Simulation summary

DFT-r2SCAN gives La2Ir4GaGe3 in P-4m2, No. 115 an unscreened Drude plasma frequency ħω_p of 3.73 eV, a lowest unscreened intraband plasma energy over electric-field directions of 2.51 eV, a lowest plasmon energy ħω_pl of 15.91 eV, a solar absorptivity of the opaque material of 45 %, a VLT (10 nm film) of 27 % and a spectral extent of optical hyperbolicity of 0.00 eV.